First-principles data

We ran r2SCAN on the (110) surface of Na3Ga3Te2O12 (Ia-3d) and found that its E_surf is 1.5 J m⁻².
We ran r2SCAN on the (100) face of CuInSiS4 (I-4, #82) and found that its E_surf is 0.5 J m⁻².
When the (211) face of K3SrNb4O12 (Im-3m, #229) is calculated with r2SCAN, the E_surf is 1.1 J m⁻².
When the (111) surface of orthorhombic BaCl2 (Pnma) is calculated with r2SCAN, the E_surf is 0.3 J m⁻².
We ran r2SCAN on the (01-15) face of Y3Cu2Al7 (R-3m, #166) and found that its E_surf is 1.5 J m⁻².
When the (120) surface of In5PbSb3Te (P1) is calculated with r2SCAN+rVV10, the E_surf is 0.6 J m⁻².
When the (041) face of SrAg4Ge2 (Cmmm, #65) is calculated with r2SCAN, the E_surf is 0.8 J m⁻².
We ran r2SCAN on the (31-42) face of ErAl3(BO3)4 (R32, #155) and found that its E_surf is 1.4 J m⁻².
We ran r2SCAN+rVV10 on the (01-12) face of CaAg6Ge2 (P-3m1, #164) and found that its E_surf is 1.1 J m⁻².
We ran r2SCAN+rVV10 on the (02-21) face of rhombohedral LaWN3 and found that its E_surf is 1.8 J m⁻².
When the (101) face of Ca3Au2Bi (Pnma, #62) is calculated with r2SCAN+rVV10, the E_surf is 0.8 J m⁻².
We ran r2SCAN on the (103) face of Hf2Zn (I4/mmm, #139) and found that its E_surf is 1.9 J m⁻².
We ran r2SCAN on the (20-21) face of Nb2Co3Ga (P63/mmc, #194) and found that its E_surf is 2.5 J m⁻².
When the (11-20) face of SrMn2F6 (P-31m, #162) is calculated with r2SCAN+U, the E_surf is 0.6 J m⁻².
When the (112) face of La2ZnBi4 (P-4m2, #115) is calculated with r2SCAN, the E_surf is 0.6 J m⁻².
When the (201) surface of Sm3NiSi2 (Pnma) is calculated with r2SCAN, the E_surf is 1.1 J m⁻².
We ran r2SCAN+rVV10 on the (230) face of ZnAl2GeN4 (Pmn21, #31) and found that its E_surf is 2.3 J m⁻².
We ran r2SCAN on the (010) surface of K2HfTe3 (C2/m) and found that its E_surf is 0.3 J m⁻².
We ran r2SCAN on the (201) face of SrSnI4 (C2/m, #12) and found that its E_surf is 0.1 J m⁻².
We ran r2SCAN+rVV10 on the (501) face of In5SnSb3Te (C2221, #20) and found that its E_surf is 0.6 J m⁻².
We ran r2SCAN on the (10-11) face of SrZn2Sb2 (P-3m1, #164) and found that its E_surf is 0.3 J m⁻².
When the (2-11) surface of Zr7O11N2 (P1) is calculated with r2SCAN, the E_surf is 1.2 J m⁻².
We ran r2SCAN on the (332) face of Zr2Si (I4/mcm, #140) and found that its E_surf is 2.1 J m⁻².
When the (110) face of C5A3 (Ca5Al6O14) is calculated with r2SCAN, the E_surf is 1.3 J m⁻².